Calculated properties

Compound, Symmetry, Case, Functional, Remark, Configurational energy (R-3m ordering taken as zero) [meV atom⁻¹]
CNZr2, Fd-3m, -, DFT (LDA), doubtful: it includes the strain energy of another functional's geometry, 0.061
ScInN2, Fd-3m, -, PW91, doubtful: it includes the strain energy of another functional's geometry, 3.234
strontium calcium fluoride SrCaF4, Fd-3m, -, DFT (LDA), -, 0.232
vanadium niobium carbide VNbC2, Fd-3m, -, DFT (LDA), doubtful: it includes the strain energy of another functional's geometry, 1.050
intermetallic CoFe, Imma, -, DFT-PBEsol, doubtful: it includes the strain energy of another functional's geometry, -6.234
B2 CoAl, Pm-3m, -, DFT-PBE, -, -348.4
barium strontium oxide BaSrO2, Imma, C2/m ordered phase, DFT (LDA), -, 17.82
lead tin sulfide PbSnS2, Imma, -, DFT-PBE, doubtful: it includes the strain energy of another functional's geometry, 0.135